[harmonic transition-state theory on rev-vdW-DF2] reaction Ir(CH2CHCHCH2)(Cp)* + O* → Ir(CH2CHCHCH2)* + cyclo[CH(O)CHCHCHCH]* on Ir(111) precovered with 7.4 O per nm², 1.61 nm² cell (remark: this method missed its lab check on clean surfaces' barriers; the barrier may be too high, as the path starts above the reactants' lowest state; the path may rise further; only an estimate, as no saddle converged; may be too fast, as any rise to the separated fragments isn't counted): log10 of the forward rate constant in s⁻¹ at 200 °C, per site at unit coverages = -12.5, log10 of the forward rate constant in s⁻¹ at 300 °C, per site at unit coverages = -8.2, log10 of the forward rate constant in s⁻¹ at 400 °C, per site at unit coverages = -5.1